Compound & Space group & experimental value & Method & Result \\
\hline
Y$_5$SiSe$_4$ & Immm & - & DFT-r2SCAN & crystal density 5.40 g/cc; formation energy ΔE$_{cp}$ relative to the most competing phases 26 meV per atom; E$_{coh}$ per atom 5.39 eV per atom; electronic density of states at the Fermi level N(E$_F$) 0.38 per eV per atom \\
NdMn$_6$Ge$_6$ & P6/mmm & - & DFT-r2SCAN & crystal density 7.78 g/cc; formation energy ΔE$_{cp}$ relative to the most competing phases 90 meV per atom; electronic density of states at the Fermi level N(E$_F$) 0.35 per eV per atom \\
CaCu2O4 & P4/mnc & - & DFT-r2SCAN & crystal density 4.38 g/cc; formation energy ΔE$_{cp}$ relative to the most competing phases 155 meV per atom; E$_{coh}$ per atom 4.38 eV per atom \\
reidite (zirconium orthosilicate) & I4$_1$/a & density 5.19 g/cm³ (scheelite type) & DFT-r2SCAN & crystal density 5.15 g/cc; formation energy ΔE$_{cp}$ relative to the most competing phases 69 meV per atom; E$_{coh}$ per atom 6.95 eV per atom \\
Tl2Si2O7 & P41212 & - & DFT-r2SCAN & crystal density 7.23 g/cc; E$_{coh}$ per atom 4.97 eV per atom \\
Sc8C5 & C2/m & - & DFT-r2SCAN & crystal density 3.29 g/cc; formation energy ΔE$_{cp}$ relative to the most competing phases 60 meV per atom; E$_{coh}$ per atom 5.96 eV per atom; electronic density of states at the Fermi level N(E$_F$) 0.35 per eV per atom \\
NiNbO$_3$ & P$\bar{1}$ & - & r2SCAN+rVV10 & crystal density 6.18 g/cc; formation energy ΔE$_{cp}$ relative to the most competing phases 196 meV per atom; E$_{coh}$ per atom 6.19 eV per atom \\
Ti$_{47}$NiGe$_{48}$ & Pm & - & DFT-r2SCAN & crystal density 6.29 g/cc; E$_{coh}$ per atom 4.88 eV per atom; electronic density of states at the Fermi level N(E$_F$) 0.334 per eV per atom \\
caesium tantalate & Fd$\bar{3}$m & - & r2SCAN+rVV10 & crystal density 7.59 g/cc; formation energy ΔE$_{cp}$ relative to the most competing phases 49 meV per atom; E$_{coh}$ per atom 6.38 eV per atom \\
ZnTa$_3$S$_6$ & P2$_1$/m & - & DFT-PBEsol & crystal density 7.17 g/cc; formation energy ΔE$_{cp}$ relative to the most competing phases 132 meV per atom; electronic density of states at the Fermi level N(E$_F$) 0.37 per eV per atom \\
Fe$_6$Sb$_3$As & P6$_3$/m & - & DFT-r2SCAN & crystal density 7.39 g/cc; formation energy ΔE$_{cp}$ relative to the most competing phases 121 meV per atom; E$_{coh}$ per atom 3.76 eV per atom; electronic density of states at the Fermi level N(E$_F$) 0.58 per eV per atom \\
Cu$_4$Te$_2$SeF & I$\bar{4}$2m & - & DFT-r2SCAN & crystal density 6.22 g/cc; formation energy ΔE$_{cp}$ relative to the most competing phases 113 meV per atom; E$_{coh}$ per atom 3.28 eV per atom; electronic density of states at the Fermi level N(E$_F$) 0.47 per eV per atom \\
RhZn$_2$Ga & Cmme & - & r2SCAN+rVV10 & crystal density 9.27 g/cc; formation energy ΔE$_{cp}$ relative to the most competing phases 1 meV per atom; E$_{coh}$ per atom 3.48 eV per atom; electronic density of states at the Fermi level N(E$_F$) 0.13 per eV per atom \\
KNiP$_3$O$_9$ & R3 & - & r2SCAN+U+rVV10 & crystal density 2.76 g/cc; formation energy ΔE$_{cp}$ relative to the most competing phases -4 meV per atom \\
MgHg$_2$Te$_3$ & P3m1 & - & r2SCAN+rVV10 & crystal density 6.53 g/cc; formation energy ΔE$_{cp}$ relative to the most competing phases 8 meV per atom; E$_{coh}$ per atom 2.24 eV per atom \\
thallium(I) orthovanadate & I$\bar{4}$3m & - & DFT-r2SCAN & crystal density 7.92 g/cc; formation energy ΔE$_{cp}$ relative to the most competing phases 88 meV per atom; E$_{coh}$ per atom 4.38 eV per atom \\
MgB$_2$C$_2$ & Pnma & - & DFT-r2SCAN & crystal density 3.20 g/cc; E$_{coh}$ per atom 5.74 eV per atom \\
Cd$_2$Zn$_2$Ti$_9$N$_8$ & P$\bar{3}$m1 & - & DFT-r2SCAN & crystal density 6.21 g/cc; formation energy ΔE$_{cp}$ relative to the most competing phases 12 meV per atom; E$_{coh}$ per atom 5.59 eV per atom; electronic density of states at the Fermi level N(E$_F$) 0.45 per eV per atom \\
Mo$_2$OsIrN & Pmma & - & DFT-r2SCAN & crystal density 15.32 g/cc; formation energy ΔE$_{cp}$ relative to the most competing phases 24 meV per atom; E$_{coh}$ per atom 6.61 eV per atom; electronic density of states at the Fermi level N(E$_F$) 0.38 per eV per atom \\
Ti2IrGa2 & I4/mmm & - & DFT-r2SCAN & crystal density 9.16 g/cc; formation energy ΔE$_{cp}$ relative to the most competing phases 227 meV per atom; E$_{coh}$ per atom 4.94 eV per atom; electronic density of states at the Fermi level N(E$_F$) 0.69 per eV per atom \\
AgPd$_6$PtS$_8$ & P$\bar{4}$ & - & OFR2 & crystal density 7.11 g/cc; electronic density of states at the Fermi level N(E$_F$) 0.29 per eV per atom \\
YNb3O6 & P6322 & - & DFT-r2SCAN & crystal density 5.94 g/cc; formation energy ΔE$_{cp}$ relative to the most competing phases 22 meV per atom; E$_{coh}$ per atom 7.01 eV per atom \\
Ti$_3$C$_2$N & P4/nmm & - & DFT-r2SCAN & crystal density 5.07 g/cc; formation energy ΔE$_{cp}$ relative to the most competing phases 23 meV per atom; E$_{coh}$ per atom 7.00 eV per atom; electronic density of states at the Fermi level N(E$_F$) 0.24 per eV per atom \\
KCuPtS$_3$ & P6$_3$/mcm & - & DFT-r2SCAN & crystal density 5.17 g/cc; formation energy ΔE$_{cp}$ relative to the most competing phases 6 meV per atom; E$_{coh}$ per atom 3.91 eV per atom \\
brannerite-type zinc metavanadate & - & ZnV2O6 (C2): density 4350 kg/m³ & DFT-r2SCAN & crystal density 4.36 g/cc; formation energy ΔE$_{cp}$ relative to the most competing phases 5 meV per atom; E$_{coh}$ per atom 5.43 eV per atom \\
K$_7$Na$_8$MoC$_{16}$ & Pm & - & DFT-r2SCAN & crystal density 2.10 g/cc; formation energy ΔE$_{cp}$ relative to the most competing phases 273 meV per atom; E$_{coh}$ per atom 4.21 eV per atom \\
Fe8TiO14 & R3 & - & r2SCAN+U & crystal density 5.03 g/cc; formation energy ΔE$_{cp}$ relative to the most competing phases 30 meV per atom \\
Rb3Ac2AuS4 & R-3m & - & DFT-r2SCAN & crystal density 5.01 g/cc; formation energy ΔE$_{cp}$ relative to the most competing phases 21 meV per atom; E$_{coh}$ per atom 4.23 eV per atom \\
Cu5Hg2BeGe2Te10 & I-4 & - & DFT-r2SCAN & crystal density 6.46 g/cc; formation energy ΔE$_{cp}$ relative to the most competing phases 20 meV per atom; E$_{coh}$ per atom 2.89 eV per atom; electronic density of states at the Fermi level N(E$_F$) 0.23 per eV per atom \\
Nb3WB4 & Amm2 & - & DFT-r2SCAN & crystal density 9.46 g/cc; formation energy ΔE$_{cp}$ relative to the most competing phases -6 meV per atom; E$_{coh}$ per atom 7.23 eV per atom; electronic density of states at the Fermi level N(E$_F$) 0.29 per eV per atom \\
ScAl$_7$O$_{12}$ & Pc & - & DFT-r2SCAN & crystal density 3.99 g/cc; formation energy ΔE$_{cp}$ relative to the most competing phases 33 meV per atom; E$_{coh}$ per atom 6.51 eV per atom \\
K$_8$AuO$_3$ & R$\bar{3}$m & - & r2SCAN+rVV10 & crystal density 2.02 g/cc; formation energy ΔE$_{cp}$ relative to the most competing phases 127 meV per atom; E$_{coh}$ per atom 2.48 eV per atom \\